Computed values

- gaseous SbH2(NiPr2)⁺, doublet, cation of: (diisopropylamido)dihydridoantimony: ωB97X-D3(BJ) (remark: the ion is at best metastable) Hirshfeld charge on the Sb atom 0.46 e, Hirshfeld charge on each lone H on the central Sb -0.01 e, Hirshfeld charge on the diisopropylamido ligand 0.57 e, Hirshfeld spin population on the Sb atom 0.05, Hirshfeld spin population on each lone H on the central Sb 0.03, Hirshfeld spin population on the diisopropylamido ligand 0.91